Simulation summary

| Crystal | Symmetry | Case | Method | Result |
|---|---|---|---|---|
| TiCu2 intermetallic | Fd-3m, #227 | substitutional tantalum impurity at the titanium site (Ta_{Ti}), 1 in every 8 substituted | r2SCAN-L | density of states within about 0.4 eV of the Fermi level 0.951 states/eV per atom; spin polarisation near the Fermi level 24.73 %; largest spin moment on one atom 1.161 μB |
| chromium tungsten molybdenum carbide Cr3WMo2C6 | P3m1, #156 | - | r2SCAN+SOC | density of states within about 0.4 eV of the Fermi level 0.286 states/eV per atom |
| Fe5Pt3 intermetallic | Cmmm, #65 | neutral iron antisite on the platinum site (Fe_{Pt}) (next to 8 Fe and 4 Pt), supercell size: 32 atoms | OFR2 | density of states within about 0.4 eV of the Fermi level 0.840 states/eV per atom; spin polarisation near the Fermi level -57.24 %; net spin moment of the cell 64.63 μB; largest spin moment on one atom 2.945 μB |
| gold zinc germanide Au4ZnGe | Fddd, #70 | neutral germanium antisite on the zinc site (Ge_{Zn}), supercell size: 36 atoms | HSE06 | density of states within about 0.4 eV of the Fermi level 0.302 states/eV per atom |
| ScCoAl5 intermetallic | P4/mmm, #123 | neutral aluminum vacancy defect (v_{Al}) (12-fold site), supercell size: 28 atoms | r2SCAN+rVV10 | density of states within about 0.4 eV of the Fermi level 0.356 states/eV per atom |
| YNb2Pd9 | I4/mmm | neutral Pd vacancy (site 4 of 4), 24-atom cell | HSE06 | density of states within about 0.4 eV of the Fermi level 0.334 states/eV per atom |
| Co2Pd3Ni intermetallic | Cm, #8 | substitutional gallium impurity at the nickel site (Ga_{Ni}), 1 in every 6 substituted | vdW-DF2 | density of states within about 0.4 eV of the Fermi level 1.227 states/eV per atom; spin polarisation near the Fermi level -63.07 %; net spin moment of the cell 28.95 μB; largest spin moment on one atom 1.852 μB |
| La3Ru intermetallic | Pnma, #62 | substitutional copper impurity at the ruthenium site (Cu_{Ru}), 1 in every 8 substituted | PBEsol | density of states within about 0.4 eV of the Fermi level 1.156 states/eV per atom |
| MnFe2Pd4Ni5 | P4/mmm | Pt substituting for Ni (next to 4 Mn and 8 Ni), 10% Pt | PBEsol | density of states within about 0.4 eV of the Fermi level 0.873 states/eV per atom; spin polarisation near the Fermi level -34.04 %; net spin moment of the cell 27.58 μB; largest spin moment on one atom 3.364 μB |
| Pd2AgSn4 | R-3m | Sb substituting for Sn (10-fold site), 1 in 16 | optPBE-vdW | density of states within about 0.4 eV of the Fermi level 0.392 states/eV per atom |
| Pd9Au2Ag intermetallic | P4/mmm, #123 | neutral gold vacancy defect (v_{Au}), supercell size: 24 atoms | r2SCAN | density of states within about 0.4 eV of the Fermi level 1.103 states/eV per atom |
| strontium cobalt ruthenium germanide SrCoRuGe2 | I-4m2, #119 | - | LDA | density of states within about 0.4 eV of the Fermi level 0.535 states/eV per atom |